Computed values

DFT-r2SCAN gives Ba2Rh4Sn3Sb [P-4m2] a Ba-site Vzz of -0.53 ×10²¹ V/m², an asymmetry parameter of the electric field gradient at Ba of 0.37, a magnitude of e²qQ/h at the Ba site of 3.02 MHz, a highest Ba NQR frequency of 1.54 MHz, a Sb-site Vzz of -15.5 ×10²¹ V/m² and an asymmetry parameter of the electric field gradient at Sb of 0.00.
DFT-r2SCAN predicts that CuNiIO6 [P42nm] has a m(Cu) of 0.93 μ_B and a m(Ni) of -1.38 μ_B.